Computed values

NbPdS3 (C2/c) | r²SCAN+rVV10 | density ρ: 5.22 g/cm³ | signed distance to the hull of all other phases (positive above): 16 meV per atom | E_coh: 5.01 eV/atom | DOS at EF: 0.20 per eV per atom
Ba2LaPaO6 (Fm-3m) | r2SCAN meta-GGA | density ρ: 6.64 g/cm³ | signed distance to the hull of all other phases (positive above): 85 meV per atom | E_coh: 6.63 eV/atom